First-principles data

Q: What does HSE06 give for Bi on Zr's site in monoclinic ZrO2 (P21/c) (charge 0, spin 1/2, about C1 symmetry, nucleus: O with 2 Zr at 2.03 to 2.14 Å and 1 Bi at 2.13 Å, 2.13 Å from the atom with the most spin) (remark: this charge is never the stable one)?
A: The principal ¹⁷O hyperfine value (smallest in size) is -22.5 MHz, the principal ¹⁷O hyperfine value (middle in size) is -22.8 MHz, the principal ¹⁷O hyperfine value (largest in size) is -81.2 MHz and the core-polarization part of the isotropic ¹⁷O hyperfine coupling is 16.2 MHz.